DFT results

Compound; System; Method; Remark; Result
α-cristobalite SiO2(101) with 4.9 single silanols per nm²; band of the symmetric Ru-C stretch of C bonded to O and Ru (one mode per cell) at the reacting site before the step O-Ru(C5H5)(CO)2* + H2O → O-Ru(OH)(CO)2* + CpH (earlier: RuCpEt(CO)2 binds at O-H and loses Et as C2H6), 1.6 nm² cell; rev-vdW-DF2; -; average bond length for the stretching mode 1.876 angstrom
β-Si3N4(0001) with 6.0 NH2 and 6.0 NH per nm²; "band of the antisymmetric Si-N stretch of NH2 bonded to two Si (one mode per cell) at the reacting site after the step N-MoCl4* + NH3 → N-MoCl3(NH2)* + HCl (earlier: MoCl5 binds at N-H and loses Cl as HCl; one surface proton had also moved), 1.5 nm² cell"; DFT-PBEsol; the product may have lower forms; average bond length for the stretching mode 1.817 angstrom
hydroxyl-covered (0001) face of alpha-Al2O3 with 15.3 bridged OH groups/nm²; band of the C-H stretch of CH bonded to two C and Ru (5 modes per cell) at the reacting site after the step O-H* + RuCp2 → O-Ru(C5H5)* + CpH, cell area 1.4 nm²; rev-vdW-DF2; the product may have lower forms; average bond length for the stretching mode 1.091 angstrom
Si(001)-(2×1) surface covered with adsorbed hydrogen; band of the Si-H stretch of SiH bonded to three Si (one mode per cell) at the reacting site before the step H* + H* → H2(g) (at neighbouring atoms of two dimers in one row (Si-H and Sn-H)), cell area 2.4 nm²; r2SCAN+rVV10; -; "average bond length for the stretching mode 1.493 angstrom; k_∥ (Cartesian, interatomic, along the bond) 16.1 eV/Å²"
amorphous InGaZnO4 with 6.9 OH/nm²; "band of the symmetric Si-O stretch of O bonded to Ga and Si (mixed with the Ga-O stretch of O bonded to Ga and Si; one mode per cell) at the reacting site after the step O-H* + O-Si(SiCl3)Cl2* → (O)2Si(SiCl3)Cl* + HCl (earlier: Si2Cl6 binds at O-H and loses Cl as HCl; SiCl3 = trichlorosilyl), cell area 1.2 nm²"; DFT-PBEsol; "one small patch, and a learned potential made the glass; another conformer than in r2SCAN+rVV10; the product may have lower forms"; average bond length for the stretching mode 1.618 angstrom
pristine Mo(110); band of the Co-C stretch of CH bonded to two C and Co (one mode per cell) at the reacting site after the step CoCp(CO)2 → Co(C5H5)(CO)* + CO*, cell area 1.1 nm²; rev-vdW-DF2; the product may have lower forms; average bond length for the stretching mode 2.095 angstrom
Ge(100)-(2×1), with one H on each dimer atom; "band of the C-H stretch of CH3 bonded to N (the higher in wavenumber of 2 such; one mode per cell) at the reacting site after the step Ge-H* + Hf(NEtMe)4 → Ge-NEtMe* + HfH(NEtMe)3, 1.3 nm² cell"; r2SCAN+rVV10; the product may have lower forms; "average bond length for the stretching mode 1.095 angstrom; k_∥ (Cartesian, interatomic, along the bond) 28.9 eV/Å²"
hydroxylated (-111) surface of monoclinic HfO2 with 2.3 terminal OH/nm² and 2.3 bridging OH/nm²; "band of the C-H stretch of CH2 bonded to C and Ga (the lower in wavenumber of 2 such; one mode per cell) at the reacting site after the step O-H* + GaEt3 → O-GaEt2* + C2H6, cell area 1.3 nm²"; rev-vdW-DF2; the product may have lower forms; average bond length for the stretching mode 1.111 angstrom
bare Ru(0001); band of the Si-H stretch of SiH bonded to three Ru (one mode per cell) at the reacting site before the step SiH3* → SiH2* + H* (earlier: SiH4 dissociates at its bond to H), 1.0 nm² cell; DFT-PBEsol; other bonds also changed, which the equation doesn't show; average bond length for the stretching mode 1.497 angstrom